Computed values

Formula & Space group & System & Functional & Remark & Result & experiment \\
\hline
Ca$_2$Cs$_2$AsSb & No. 99 & - & SevenNet-0+D3(BJ) (machine-learned potential) & - & mean atomic volume 39.1 Å³ per atom & - \\
Au$_2$RuAg & No. 119 & - & r2SCAN+SOC & - & mean density of states in a window of roughly ±0.2 eV centred on E$_F$ 0.703 states/eV per atom; largest local spin magnetic moment μ$_{spin}$ 2.060 μ_B; largest orbital moment magnitude on any atom 0.063 μ_B & - \\
TiSc$_2$CaO$_6$ & No. 148 & - & DFT (PBEsol) & - & mean atomic volume 13.0 Å³ per atom & - \\
L12 FePd3 & Pm-3m & at 2.5 GPa & MS-PBEl & - & magnetic moment 1.11 Bohr magnetons per atom & FePd3 (Cu3Au type, Pm-3m) at ambient pressure: saturation moment per atom = 1 μB (approximate value) \\
ZnHg$_2$MgCd$_2$S$_6$ & No. 8 & under biaxial strain of -3% in the (001) plane & SCAN & - & calculated minimum direct band gap 1.101 eV & - \\
monoclinic MnLiO$_2$ & - & - & hybrid DFT (HSE06) & not the ground state & magnetic moment 1.00 Bohr magnetons per atom & - \\
Sn$_2$AuSrSi & No. 107 & - & hybrid DFT (HSE06) & - & minimum optical phonon frequency ω$_{min}$ at the Γ point (imaginary modes negative) 65.58 cm⁻¹ & - \\
Mg$_3$RbKGeP$_4$ & No. 3 & +2.4% uniaxial deformation along [001] & hybrid DFT (HSE06) & - & unit-cell edge length a 5.971 Å; cell length b 5.976 Å; unit-cell parameter c 7.839 Å; volumetric mass density 2.543 g/cm^3; average distance from each atom to its closest neighbor 2.679 Å; minimum distance from P to its nearest neighbors 2.399 Å & - \\
MoTiS$_4$ & No. 160 & -2.4% strain along [1$\bar{1}$00], no Poisson relaxation & rVV10 & - & mean density of states in a window of roughly ±0.2 eV centred on E$_F$ 0.290 states/eV per atom; strain energy 6.045 meV/atom; uniaxial stress (tension positive) -4.421 GPa & - \\
Al$_2$Ga$_3$N$_4$Sb & No. 160 & - & DFT (r2SCAN) & doubtful & mean density of states in a window of roughly ±0.2 eV centred on E$_F$ 0.128 states/eV per atom & - \\
BaSrZn4 & Imm2 & - & TM & - & mean density of states in a window of roughly ±0.2 eV centred on E$_F$ 0.621 states/eV per atom & - \\
Ti$_4$Sc$_2$O$_{11}$ & No. 12 & - & DFT (r2SCAN) & doubtful & conduction-band effective mass 2.10 m_e & - \\
Cd$_2$Pb$_4$Se$_3$Te$_3$ & No. 8 & - & DFT (r2SCAN) & without LO-TO splitting & ω$_{max}$(Γ) 139 cm⁻¹ & - \\
Mg3Cd2ZnO6 & Amm2 & - & r2SCAN+rVV10 & without LO-TO splitting & ω$_{max}$(Γ) 595 cm⁻¹ & - \\
Cu$_3$Li & No. 221 & - & PET-OMAD-S (machine-learned potential) & - & enthalpy of formation 0.00 eV atom⁻¹ & - \\
CoNiTa$_4$ & No. 97 & +1.5% strain along [001], no Poisson relaxation & hybrid DFT (HSE06) & - & minimum optical phonon frequency ω$_{min}$ at the Γ point (imaginary modes negative) -40.11 cm⁻¹ & - \\
GaIn$_4$Sb$_5$ & No. 44 & - & TPSSh & - & calculated minimum direct band gap 0.151 eV & Ga0.2In0.8Sb (alloy, F-43m): band gap = 0.23 eV (polycrystal, 300 K, electrical and optical) \\
CuSbSe & No. 62 & - & hybrid DFT (HSE06) & - & enthalpy of formation -0.23 eV atom⁻¹ & - \\
hexagonal close-packed Ni & - & - & DFT-LDA & - & magnetic moment 0.58 Bohr magnetons per atom & Ni (Fm-3m): saturation moment per atom = 0.6 μB (bulk value) \\
TiHf$_2$Te$_6$ & No. 164 & - & rVV10 & - & elastic stiffness c33 43.55 GPa; elastic stiffness c44 14.71 GPa; VRH Poisson's ratio 0.237 & - \\
NiIrSi$_2$ & No. 31 & - & hybrid DFT (HSE06) & doubtful: it includes the strain energy of another functional's geometry & enthalpy of formation -0.73 eV atom⁻¹ & - \\
La2In2TeSe3 & Pm & - & BLYP & doubtful: the gap is so narrow that the bands may be crossed or inverted & calculated VBM–CBM gap 0.10 eV & - \\
La2GaTe & Cmcm & - & DFT-LDA & - & mean atomic volume 29.7 Å³ per atom & - \\
TiO$_2$(B) & No. 12 & -0.5% uniaxial deformation along [010] & DFT (PBEsol) & - & calculated VBM–CBM gap 2.83 eV & TiO2 (TiO2 (B), C2/m): band gap = 3.0 eV (n-type) \\